First-principles data

At the DFT-HSE06 level, a neutral Al-on-Mg antisite in Mg3Y3CuZnAl (space group P-6) (27-atom cell, from the pure elements) (remark: doubtful: it includes the strain energy of another functional's geometry) shows a formation enthalpy of -0.64 eV.
At the DFT-HSE06 level, a neutral S vacancy (next to 1 Al, 1 Cu and 2 Ti) in CuAlTiS4 (space group Imma) (28-atom cell, from the pure elements) (remark: doubtful: it includes the strain energy of another functional's geometry) shows a formation enthalpy of 2.63 eV.
According to BEEF-vdW, a neutral Ni vacancy (site 3 of 5) in Ni12FeMn3 (space group Cmmm) (32-site supercell, all Δμ = 0 relative to the elemental phases) (remark: doubtful: it includes the strain energy of another functional's geometry) has a formation enthalpy of 1.68 eV.
At the SevenNet-0 (machine-learned potential) level, neutral W on the Mn site in Mn2W (space group Fd-3m) (24-atom supercell, W-rich conditions) shows a formation enthalpy of 0.50 eV.
According to DFT-r2SCAN, a neutral Sc vacancy (next to 2 S and 2 Zn) in Sc4ZnS2 (space group Cmcm) (28-atom cell, from the pure elements) has a formation enthalpy of 2.65 eV.
At the r2SCAN+SOC level, a neutral S vacancy (site 4 of 4) in HgCd5S4Te2 (space group P1) (24-site supercell, all Δμ = 0 relative to the elemental phases) (remark: doubtful: it includes the strain energy of another functional's geometry) shows a formation enthalpy of 1.61 eV.
According to MS1, a neutral Ge vacancy in Ni2FeGeO6 (space group R3) (40-site supercell, all Δμ = 0 relative to the elemental phases) (remark: doubtful: it includes the strain energy of another functional's geometry) has a formation enthalpy of 5.60 eV.
At the SG4 level, neutral In on the Cu site in Sn4In2CuAu (space group P3m1) (32-site supercell, all Δμ = 0 relative to the elemental phases) (remark: doubtful: it includes the strain energy of another functional's geometry) shows a formation enthalpy of 0.22 eV.
At the PET-MAD-S 1.6 (machine-learned potential) level, a neutral S vacancy in ordered ZnS0.5Se0.25Te0.25 (space group P-4m2) (32-site supercell, all Δμ = 0 relative to the elemental phases) shows a formation enthalpy of 3.97 eV.
At the MACE-MPA-0 (machine-learned potential) level, a neutral Cu vacancy (next to 2 Cu and 6 Sn) in Sn5Cu6Au (space group Pm) (24-site supercell, all Δμ = 0 relative to the elemental phases) shows a formation enthalpy of 0.42 eV.
According to optB88-vdW, a neutral Hf vacancy in ordered Hf0.5Zr0.5SSe (space group P21/m) (24-site supercell, all Δμ = 0 relative to the elemental phases) (remark: doubtful: it includes the strain energy of another functional's geometry) has a formation enthalpy of 6.34 eV.
According to PET-OMAD-S (machine-learned potential), a neutral La vacancy (next to 6 P) in ordered LaP0.8Sb0.2 (space group C2/m) (30-site supercell, all Δμ = 0 relative to the elemental phases) has a formation enthalpy of 4.40 eV.